First-principles data

When orthorhombic Mn2ErO5 (Pbam) is calculated with r2SCAN+U, the vibrational free energy at 50 K is 72 meV/atom, the vibrational free energy at 100 K is 71 meV/atom, the vibrational free energy at 200 K is 64 meV/atom, the vibrational free energy at 298 K is 51 meV/atom, the vibrational free energy at 600 K is -26 meV/atom and the vibrational free energy at 1000 K is -183 meV/atom.

When MgSi(BO3)2 (R-3) is calculated with r2SCAN, the vibrational free energy at 50 K is 115 meV/atom, the vibrational free energy at 100 K is 114 meV/atom, the vibrational free energy at 200 K is 111 meV/atom, the vibrational free energy at 298 K is 104 meV/atom, the vibrational free energy at 600 K is 54 meV/atom and the vibrational free energy at 1000 K is -61 meV/atom.

We ran r2SCAN on X1-neodymium monosilicate and found that its vibrational free energy at 50 K is 73 meV/atom, its vibrational free energy at 100 K is 71 meV/atom, its vibrational free energy at 200 K is 61 meV/atom, its vibrational free energy at 298 K is 45 meV/atom, its vibrational free energy at 600 K is -41 meV/atom and its vibrational free energy at 1000 K is -210 meV/atom.

When trigonal Li2MnF6 (lithium hexafluoromanganate(IV)) (P-3m1) is calculated with r2SCAN+U, the vibrational free energy at 50 K is 62 meV/atom, the vibrational free energy at 100 K is 61 meV/atom, the vibrational free energy at 200 K is 53 meV/atom, the vibrational free energy at 298 K is 37 meV/atom, the vibrational free energy at 600 K is -50 meV/atom and the vibrational free energy at 1000 K is -221 meV/atom.

When Ba2V2O7 (P-1) is calculated with r2SCAN, the vibrational free energy at 50 K is 66 meV/atom, the vibrational free energy at 100 K is 63 meV/atom, the vibrational free energy at 200 K is 50 meV/atom, the vibrational free energy at 298 K is 29 meV/atom, the vibrational free energy at 600 K is -72 meV/atom and the vibrational free energy at 1000 K is -260 meV/atom.

When triclinic AuBaS6 (P-1) is calculated with r2SCAN+rVV10, the vibrational free energy at 50 K is 36 meV/atom, the vibrational free energy at 100 K is 31 meV/atom, the vibrational free energy at 200 K is 10 meV/atom, the vibrational free energy at 298 K is -20 meV/atom, the vibrational free energy at 600 K is -155 meV/atom and the vibrational free energy at 1000 K is -393 meV/atom.

We ran r2SCAN+U on tetragonal Co2NiF6 (P42/mnm) and found that its vibrational free energy at 50 K is 51 meV/atom, its vibrational free energy at 100 K is 50 meV/atom, its vibrational free energy at 200 K is 39 meV/atom, its vibrational free energy at 298 K is 20 meV/atom, its vibrational free energy at 600 K is -79 meV/atom and its vibrational free energy at 1000 K is -267 meV/atom.

We ran r2SCAN+U+rVV10 on monoclinic Ti2CsCl7 (P2/c) and found that its vibrational free energy at 50 K is 32 meV/atom, its vibrational free energy at 100 K is 27 meV/atom, its vibrational free energy at 200 K is 6 meV/atom, its vibrational free energy at 298 K is -25 meV/atom, its vibrational free energy at 600 K is -163 meV/atom and its vibrational free energy at 1000 K is -405 meV/atom.

We ran r2SCAN on antiperovskite SnSc3C and found that its vibrational free energy at 50 K is 47 meV/atom, its vibrational free energy at 100 K is 45 meV/atom, its vibrational free energy at 200 K is 32 meV/atom, its vibrational free energy at 298 K is 10 meV/atom, its vibrational free energy at 600 K is -97 meV/atom and its vibrational free energy at 1000 K is -297 meV/atom.

We ran r2SCAN+rVV10 on monoclinic Ba5P5I3 (C2/m) and found that its vibrational free energy at 50 K is 23 meV/atom, its vibrational free energy at 100 K is 16 meV/atom, its vibrational free energy at 200 K is -12 meV/atom, its vibrational free energy at 298 K is -52 meV/atom, its vibrational free energy at 600 K is -216 meV/atom and its vibrational free energy at 1000 K is -493 meV/atom.

We ran r2SCAN+U on monoclinic MnYF5 (C2/c) and found that its vibrational free energy at 50 K is 44 meV/atom, its vibrational free energy at 100 K is 41 meV/atom, its vibrational free energy at 200 K is 27 meV/atom, its vibrational free energy at 298 K is 2 meV/atom, its vibrational free energy at 600 K is -112 meV/atom and its vibrational free energy at 1000 K is -322 meV/atom.

We ran r2SCAN+U on Na2MnCl4 (Pbam) and found that its vibrational free energy at 50 K is 27 meV/atom, its vibrational free energy at 100 K is 23 meV/atom, its vibrational free energy at 200 K is 2 meV/atom, its vibrational free energy at 298 K is -30 meV/atom, its vibrational free energy at 600 K is -172 meV/atom and its vibrational free energy at 1000 K is -420 meV/atom.

We ran r2SCAN+rVV10 on TlSb3F18 (P-3) and found that its vibrational free energy at 50 K is 55 meV/atom, its vibrational free energy at 100 K is 52 meV/atom, its vibrational free energy at 200 K is 38 meV/atom, its vibrational free energy at 298 K is 15 meV/atom, its vibrational free energy at 600 K is -92 meV/atom and its vibrational free energy at 1000 K is -291 meV/atom.

When tetragonal Ni2KRb2F7 (I4/mmm) is calculated with r2SCAN+U, the vibrational free energy at 50 K is 40 meV/atom, the vibrational free energy at 100 K is 37 meV/atom, the vibrational free energy at 200 K is 22 meV/atom, the vibrational free energy at 298 K is -3 meV/atom, the vibrational free energy at 600 K is -121 meV/atom and the vibrational free energy at 1000 K is -336 meV/atom.

When C40 titanium disilicide is calculated with r2SCAN, the vibrational free energy at 50 K is 51 meV/atom, the vibrational free energy at 100 K is 50 meV/atom, the vibrational free energy at 200 K is 42 meV/atom, the vibrational free energy at 298 K is 25 meV/atom, the vibrational free energy at 600 K is -68 meV/atom and the vibrational free energy at 1000 K is -248 meV/atom.

When rhombohedral FeZn2SbO6 (R3) is calculated with r2SCAN+U, the vibrational free energy at 50 K is 65 meV/atom, the vibrational free energy at 100 K is 64 meV/atom, the vibrational free energy at 200 K is 55 meV/atom, the vibrational free energy at 298 K is 39 meV/atom, the vibrational free energy at 600 K is -47 meV/atom and the vibrational free energy at 1000 K is -217 meV/atom.